- rhombohedral AgScS2 (space group R3m), neutral v_{S} (4-fold site), 28-atom cell, chemical potentials of the pure elements: MACE-MPA-0 (machine-learned potential) energy of formation 2.8 eV
- tetragonal ordered ThSi0.5Ge0.5O4 (space group I-4m2), neutral v_{Si}, 48-atom cell, chemical potentials of the pure elements: r2SCAN energy of formation 16.3 eV